## orthorhombic ordered PtCd₀.₅Zn₀.₅ (space group Pmmm)
phonons alone in PBEsol, at 300 K results
electron λ_mfp(300 K): 34.1 nm

## hexagonal Sc₂CCl (space group P6₃/mmc)
phonons alone in PBEsol, at 300 K results
electron λ_mfp(300 K): 6.1 nm

## FeB-type zirconium monogermanide
phonons alone in PBEsol, at 300 K results
electron λ_mfp(300 K): 18.5 nm

## Nb₂CS MAX phase (space group P6₃/mmc)
phonons alone in PBEsol, at 300 K results
electron λ_mfp(300 K): 4.8 nm